GGA-PBE predicts that Hf6TaB7 [No. 12] has a heat of formation of -0.5 eV/atom.

MS2 gives InAuO [No. 67] (remark: doubtful: it includes the strain energy of another functional's geometry) a heat of formation of -0.3 eV/atom.

PBE+U gives LiPtFeF6 [P-31c] a heat of formation of -2.2 eV/atom.

LDA gives CdCuF4 [P4/mmm] (remark: not the ground state) a heat of formation of -1.8 eV/atom.

GGA-PBEsol predicts that MgHgAs2O7 [No. 5] has a heat of formation of -1.4 eV/atom.

RPBE gives MnPS3 [No. 12] (remark: not the ground state; doubtful: it includes the strain energy of another functional's geometry) a heat of formation of -0.3 eV/atom.

LDA predicts that CuAu-ordered Ga0.5Al0.5N (remark: doubtful: it includes the strain energy of another functional's geometry) has a heat of formation of -1.2 eV/atom.

PBE+U predicts that SrCo7O9 [No. 123] has a heat of formation of -1.2 eV/atom.

rev-vdW-DF2 predicts that GePb2C2 [No. 160] has a heat of formation of 1.1 eV/atom.

SevenNet-l3i5 (machine-learned potential) predicts that Si4C3Ge [No. 156] (remark: doubtful: it includes the strain energy of another functional's geometry) has a heat of formation of 0.0 eV/atom.

LDA predicts that GeSb2S2Te2 [Cm] (remark: doubtful: it includes the strain energy of another functional's geometry) has a heat of formation of -0.1 eV/atom.

GGA-PBE gives W6IrPt [No. 123] (remark: doubtful: it includes the strain energy of another functional's geometry) a heat of formation of 0.0 eV/atom.

vdW-DF-cx gives ordered MgS0.625Se0.375 [No. 156] (remark: doubtful: it includes the strain energy of another functional's geometry) a heat of formation of -1.5 eV/atom.

LAK gives Pb3Mo2O7 [No. 139] (remark: doubtful: it includes the strain energy of another functional's geometry) a heat of formation of -1.7 eV/atom.

GGA-PBE gives Ba2ScSbO6 [No. 123] (remark: doubtful: it includes the strain energy of another functional's geometry) a heat of formation of -2.6 eV/atom.

LAK predicts that VW2Si6 [No. 69] has a heat of formation of -0.2 eV/atom.

GGA-PBE gives Fe2CoNi [No. 160] a heat of formation of 0.1 eV/atom.

rSCAN gives HfZr2V2N5 [No. 166] (remark: doubtful: it includes the strain energy of another functional's geometry) a heat of formation of -1.6 eV/atom.

r²SCAN predicts that ordered Si0.5Ge0.5 [No. 44] has a heat of formation of 0.0 eV/atom.

MACE-MPA-0+D3(BJ) (machine-learned potential) gives Pb2TiSnO6 [No. 225] a heat of formation of -2.1 eV/atom.

GGA-PBE predicts that ErNiGe [No. 62] has a heat of formation of -0.8 eV/atom.

r²SCAN gives Co3ZnF8 [P2/m] (remark: doubtful: it includes the strain energy of another functional's geometry) a heat of formation of -2.3 eV/atom.

LDA gives 21R-ZnS (started as R3m (form 1)) (remark: doubtful: it includes the strain energy of another functional's geometry) a heat of formation of -0.9 eV/atom. In the lab, ZnS (β, F-43m) shows a formation enthalpy of -203 kJ/mol.

GGA-PBE gives κ-Fe3AlC [No. 221] (remark: doubtful: it includes the strain energy of another functional's geometry) a heat of formation of -0.1 eV/atom.